According to r²SCAN, the (110) surface of LiBO2 (I-42d) has a surface formation energy of 0.9 J m-2.
At the r2SCANh level, Ruddlesden–Popper Ti2Sr3O7 (remark: without LO-TO splitting) shows a highest optical phonon frequency at Γ of 702 1/cm.